| Crystal | Space group | Case | Functional | Remark | Result |
|---|---|---|---|---|---|
| FePt2Ni6 | C2/m | (001) surface plane, 14.4 Å slab | HSE | - | electronic density of states near the Fermi level (within about 0.2 eV) 0.215 states/eV per atom; spin polarization near the Fermi level 11.65 %; largest atomic spin magnetic moment 3.418 μB |
| MoPd12 | Im-3 | (001) surface plane, 7.3 Å slab | TM | - | electronic density of states near the Fermi level (within about 0.2 eV) 1.118 states/eV per atom |
| CaY2Au3 | P4/mmm | - | TM | - | electronic density of states near the Fermi level (within about 0.2 eV) 0.678 states/eV per atom |
| Nb3W | R-3m | (0001) surface plane, 3.7 Å slab | DFT-LDA | - | electronic density of states near the Fermi level (within about 0.2 eV) 1.151 states/eV per atom |
| Zr6N5O | C2/m | (010) surface plane, 14.5 Å slab | TM | - | electronic density of states near the Fermi level (within about 0.2 eV) 0.488 states/eV per atom |
| LaAuCuGa2 | P4/nmm | (110) surface plane, 8.7 Å slab | GGA-PBEsol | doubtful | electronic density of states near the Fermi level (within about 0.2 eV) 0.525 states/eV per atom |
| Sc5SbTe4 | I4/m | (100) surface plane, 9.2 Å slab | r2SCAN+rVV10 | - | electronic density of states near the Fermi level (within about 0.2 eV) 0.685 states/eV per atom |
| Ni3AgAl4 | P4/mmm | - | r2SCAN+rVV10 | - | electronic density of states near the Fermi level (within about 0.2 eV) 0.315 states/eV per atom |
| Ni2Ag2In5Bi | P3m1 | (11-20) surface plane, 6.8 Å slab | DFT-LDA | - | electronic density of states near the Fermi level (within about 0.2 eV) 0.450 states/eV per atom |
| Y3Ag2In | P4/mmm | (101) surface plane, 10.3 Å slab | r²SCAN | - | electronic density of states near the Fermi level (within about 0.2 eV) 0.985 states/eV per atom |
| rocksalt AmP | - | (110) surface plane, 8.0 Å slab | r²SCAN | - | electronic density of states near the Fermi level (within about 0.2 eV) 1.299 states/eV per atom; spin polarization near the Fermi level 99.64 %; largest atomic spin magnetic moment 6.439 μB |
| CaTi2Ir3 | P4/mmm | - | mBEEF | - | electronic density of states near the Fermi level (within about 0.2 eV) 0.498 states/eV per atom |